Calculated properties

* CpRh(COD)* -> (COD)Rh(cyclo[CCHCHCHCH])* + H* on rhodium(211), cod: 1,5-cyclooctadiene: harmonic transition-state theory on optB88-vdW//rev-vdW-DF2 (remark: the same calculation in rev-vdW-DF2 missed its lab check on barriers; an adsorbate's ring lies on the surface, and has nearly left its metal) log10 of the forward rate coefficient in s⁻¹ at 200 °C 8.1, log10 of the forward rate coefficient in s⁻¹ at 300 °C 9.1, log10 of the forward rate coefficient in s⁻¹ at 400 °C 9.7, log10 of the reverse rate constant in s⁻¹ at 300 °C, per site at unit coverages -1.3
* (CH3)2NNH2* dissociation to CH3N(CH2)NH2* + H* on I/Mo(110) with 5.3 I atoms/nm², 1.12 nm² cell: harmonic transition-state theory on r2SCAN+rVV10//rev-vdW-DF2 (remark: the same calculation in rev-vdW-DF2 missed its lab check on clean surfaces' barriers; the barrier may be too high, as the path starts above the reactants' lowest state; may be too fast, as any rise to the separated fragments isn't counted) log10 of the forward rate coefficient in s⁻¹ at 200 °C 3.2, log10 of the forward rate coefficient in s⁻¹ at 300 °C 4.7, log10 of the forward rate coefficient in s⁻¹ at 400 °C 5.8
* reaction Ru(C6H6)(chd)* → Ru(C6H6)* + chd* on Ru(0001) precovered with 3.8 NH per nm², 1.59 nm² cell, chd: 1,3-cyclohexadiene: harmonic transition-state theory on RPBE//rev-vdW-DF2 (remark: only an estimate, as no saddle converged; may be too fast, as any rise to the separated fragments isn't counted; the reactant is unbound in this method, so this means little) log10 of the forward rate coefficient in s⁻¹ at 200 °C -39.8, log10 of the forward rate coefficient in s⁻¹ at 300 °C -30.7, log10 of the forward rate coefficient in s⁻¹ at 400 °C -24.4
* reaction Ir(MeCp)(cod)* → Ir(MeCp)* + cod* on Ir(111) precovered with 5.0 O per nm², 1.61 nm² cell, cod: 1,5-cyclooctadiene: harmonic transition-state theory on RPBE//rev-vdW-DF2 (remark: the barrier may be too high, as the path starts above the reactants' lowest state; DFT didn't follow the whole path; may be too fast, as any rise to the separated fragments isn't counted; the reactant is unbound in this method, so this means little) log10 of the forward rate coefficient in s⁻¹ at 200 °C -17.6, log10 of the forward rate coefficient in s⁻¹ at 300 °C -12.2, log10 of the forward rate coefficient in s⁻¹ at 400 °C -8.3